Calculated properties

Na3HF2 (No. 71), -1.6% uniaxial strain parallel to [001] by evGW0@r2SCAN -> theoretical electronic band gap 8.9 eV
CoCu3 (C2/m) by DFT (PBEsol) -> theoretical electronic band gap 0.0 eV
ScGeSe3 (No. 36) by DFT (LDA) -> theoretical electronic band gap 0.0 eV
SrBe2P2 (No. 139) by hybrid DFT (HSE06) -> theoretical electronic band gap 1.3 eV
CaMgSi2P4 (No. 82) by HSE12 -> theoretical electronic band gap 2.2 eV
AgAl3 (Pmmm), on the lattice of NiAl3 by DFT (PBEsol) -> theoretical electronic band gap 0.0 eV
Hf2N2Se (No. 194) by mTASK -> theoretical electronic band gap 1.5 eV
titanium(IV) oxide (No. 33), -2% uniaxial strain parallel to [010] by LDA+U -> theoretical electronic band gap 3.6 eV; vs measured: unstrained TiO2 (phase not stated): band gap 3.0 eV (298 K)
W5Ti3 (Pm) by PBEsol+DMFT -> theoretical electronic band gap 0.0 eV
SrAg2P (No. 119) by DFT (PBEsol) -> theoretical electronic band gap 0.0 eV
AuAlS2 (No. 122) by DD-r2SCANH -> theoretical electronic band gap 2.2 eV
TaMoCN (No. 160) by DFT (PBEsol) -> theoretical electronic band gap 0.0 eV
Sr2CdO2ClBr (No. 107) by PBEsol+U -> theoretical electronic band gap 0.9 eV
Sc2IrNi (No. 65) by DFT (PBEsol) -> theoretical electronic band gap 0.0 eV
Ta2CoRu5 (No. 139), P = 6 GPa by hybrid DFT (HSE06) -> theoretical electronic band gap 0.0 eV
BF2 (No. 14), P = 2 GPa by r2SCAN+D4 -> theoretical electronic band gap 5.6 eV
ZrVP (No. 189) by hybrid DFT (HSE06) -> theoretical electronic band gap 0.0 eV
Rb2CaCl2I2 (No. 139), P = 3 GPa by B3LYP -> theoretical electronic band gap 5.8 eV
MnFe2Pt (No. 166), cell parameters taken from MnFe2Ni by hybrid DFT (HSE06) -> theoretical electronic band gap 0.0 eV
NiPt2Ag3Bi6 (No. 148) by mBEEF -> theoretical electronic band gap 0.0 eV
L12 Pt3Ag, -0.8% uniaxial strain parallel to [001] by hybrid DFT (HSE06) -> theoretical electronic band gap 0.0 eV
Ga4AsP2Sb (No. 82) by r2SCAN0 -> theoretical electronic band gap 2.3 eV
PbCd4Te5 (Imm2) by hybrid DFT (HSE06) -> theoretical electronic band gap 1.8 eV
Cu2Al2Te3Se (No. 5) by DFT (r2SCAN) -> theoretical electronic band gap 1.4 eV